DFT results

With transition-state theory on HSE06-D3(BJ)//r2SCAN+rVV10, we obtain for the reaction NH3(g) → NH2* + H* (dissociative adsorption) at two bonded surface atoms (bare Ge and bare Ge) on otherwise hydrogen-covered germanium (110) surface (surface cell area 1.36 nm²) (remark: r2SCAN+rVV10 missed its lab check on barriers) a log rate (base 10, s⁻¹ per free site) with the gas at 1 Torr as the initial state, at 300 °C of -1.2, a log rate (base 10, s⁻¹ per free site) with the gas at 1 Torr as the initial state, at 400 °C of -0.7, a log rate (base 10, s⁻¹ per free site) with the gas at 1 Torr as the initial state, at 500 °C of -0.3, a log k (base 10, s⁻¹) referenced to the adsorbed state, T = 300 °C of -0.2, a log k (base 10, s⁻¹) referenced to the adsorbed state, T = 400 °C of 1.7 and a log k (base 10, s⁻¹) referenced to the adsorbed state, T = 500 °C of 3.1.
Calculations on the reaction GaCl3(g) → GaCl2* + Cl* (dissociative adsorption) at the two atoms of one dimer (bare Si and bare Si) on otherwise Cl-terminated Si(001)-(2×1) (surface cell area 2.36 nm²) with transition-state theory on rev-vdW-DF2//r2SCAN+rVV10 (remark: r2SCAN+rVV10 missed its lab check on barriers; the saddle may be that of another motion) yield a log rate (base 10, s⁻¹ per free site) with the gas at 1 Torr as the initial state, at 600 °C of 4.1, a log rate (base 10, s⁻¹ per free site) with the gas at 1 Torr as the initial state, at 800 °C of 3.7, a log rate (base 10, s⁻¹ per free site) with the gas at 1 Torr as the initial state, at 1000 °C of 3.4, a log k (base 10, s⁻¹) referenced to the adsorbed state, T = 400 °C of 9.7, a log k (base 10, s⁻¹) referenced to the adsorbed state, T = 600 °C of 10.5 and a log k (base 10, s⁻¹) referenced to the adsorbed state, T = 800 °C of 10.9.
With transition-state theory on r2SCAN+rVV10, we obtain for the etch step (*O)Si(OH)3 + HCOOH(g) → *OH + Si(OCHO)(OH)3(g) (HCOOH breaking the last Si-O back bond; once the site has reacted with 1 H2O) on hydroxylated low-quartz SiO2(0001) with 9.7 geminal Si-OH per nm² (surface unit cell of 1.44 nm²) (remark: this method missed its lab check on barriers) a lg(r/s⁻¹) per free surface site at 250 °C, starting from the gas at a pressure of 1 Torr of -14.3, a lg(r/s⁻¹) per free surface site at 600 °C, starting from the gas at a pressure of 1 Torr of -8.6, a common logarithm of the elementary-step rate constant in s⁻¹ at 25 °C, referenced to the adsorbed state of -25.1, a common logarithm of the elementary-step rate constant in s⁻¹ at 250 °C, referenced to the adsorbed state of -9.6 and a common logarithm of the elementary-step rate constant in s⁻¹ at 600 °C, referenced to the adsorbed state of -1.3.
Calculations on the reaction O-Hf(NEtMe)3* + H2O → O-Hf(NEtMe)2(OH)* + HNEtMe (co-reactant's ligand exchange; following O-H* + Hf(NEtMe)4 → O-Hf(NEtMe)3* + HNEtMe; the grafted Hf is bonded to two O of the surface) on hydroxylated monoclinic ZrO2(-111) with 4.5 bridging OH/nm² (surface cell area 1.33 nm²) with transition-state theory on HSE06-D3(BJ)//r2SCAN+rVV10 (remark: r2SCAN+rVV10 missed its lab check on barriers; a higher saddle may lie on the way; the barrier may be largely the molecule's release from another site) yield a log rate (base 10, s⁻¹ per free site) with the gas at 1 Torr as the initial state, at 300 °C of 2.3, a log rate (base 10, s⁻¹ per free site) with the gas at 1 Torr as the initial state, at 400 °C of 2.2, a log k (base 10, s⁻¹) referenced to the adsorbed state, T = 100 °C of -1.6, a log k (base 10, s⁻¹) referenced to the adsorbed state, T = 200 °C of 1.5, a log k (base 10, s⁻¹) referenced to the adsorbed state, T = 300 °C of 3.4 and a log k (base 10, s⁻¹) referenced to the adsorbed state, T = 400 °C of 4.8.
Calculations on the ligand transfer F* + SiCl2(CH3)2 → Cl* + SiFCl(CH3)2, which hands Cl to the added Hf atom (originally bonded to 6 F) on HfF4(100) with an extra HfF4 formula unit (surface unit cell of 1.52 nm²) with transition-state theory on RPBE//r2SCAN+rVV10 (remark: r2SCAN+rVV10 missed its lab check on barriers) yield a lg(r/s⁻¹) per free surface site at 150 °C, starting from the gas at a pressure of 1 Torr of -11.5, a lg(r/s⁻¹) per free surface site at 250 °C, starting from the gas at a pressure of 1 Torr of -9.3 and a lg(r/s⁻¹) per free surface site at 350 °C, starting from the gas at a pressure of 1 Torr of -7.9.
With transition-state theory on r2SCAN+rVV10, we obtain for the reaction SiCl3CH3(g) → SiCl2CH3* + Cl* (dissociative adsorption) at two neighbouring top atoms (bare Si and bare Si) on 4H-SiC(0001) that is otherwise covered with H (surface cell area 0.98 nm²) (remark: this method missed its lab check on barriers; a spin crossing wasn't calculated; its electronic state is in doubt) a log rate (base 10, s⁻¹ per free site) with the gas at 1 Torr as the initial state, at 1100 °C of 1.2, a log rate (base 10, s⁻¹ per free site) with the gas at 1 Torr as the initial state, at 1350 °C of 1.3 and a log rate (base 10, s⁻¹ per free site) with the gas at 1 Torr as the initial state, at 1600 °C of 1.3.
With transition-state theory on r2SCAN+rVV10, we obtain for the etch step (*Ge)(*GeH)(*Si)Si(OH) + H2O(g) → (*Ge)(*GeH)Si(OH)2 + *SiH (H2O breaking the Si-Si back bond) on dimerized Si0.5Ge0.5(100)-(2×1) with all dimer atoms singly capped by hydrogen (1.22 nm² surface cell, reaction at Si breaking its 2.36 Å bond, initial-state bond distances 1.66 Å (O), 2.36 Å (Si), 2.40 Å (Ge) and 2.47 Å (Ge)) (remark: this method missed its lab check on barriers; one random arrangement of the alloy) a log10 of the rate of passage through the TS in s⁻¹ per free site from the gas-phase reactant at 1 Torr and 25 °C of -15.9, a log10 of the rate of passage through the TS in s⁻¹ per free site from the gas-phase reactant at 1 Torr and 250 °C of -8.2, a log10 of the rate of passage through the TS in s⁻¹ per free site from the gas-phase reactant at 1 Torr and 600 °C of -4.0, a decadic logarithm of the barrier-crossing rate constant in s⁻¹ from the adsorbed state at 25 °C of -14.0, a decadic logarithm of the barrier-crossing rate constant in s⁻¹ from the adsorbed state at 250 °C of -3.1 and a decadic logarithm of the barrier-crossing rate constant in s⁻¹ from the adsorbed state at 600 °C of 2.7.
Calculations on the etch step (*N)2(*NH)Si(OH) + HCl(g) → (*N)(*NH)SiCl(OH) + *NH (HCl breaking the Si-N back bond (to *N)) on (0001) face of beta-Si3N4 carrying 6.0 OH and 6.0 NH groups per square nanometer (1.50 nm² supercell) with transition-state theory on RPBE//r2SCAN+rVV10 (remark: r2SCAN+rVV10 missed its lab check on barriers; the surface is metastable, as it has a lower form) yield a log10 of the rate of passage through the TS in s⁻¹ per free site from the gas-phase reactant at 1 Torr and 25 °C of -59.2, a log10 of the rate of passage through the TS in s⁻¹ per free site from the gas-phase reactant at 1 Torr and 250 °C of -32.8 and a log10 of the rate of passage through the TS in s⁻¹ per free site from the gas-phase reactant at 1 Torr and 600 °C of -18.7.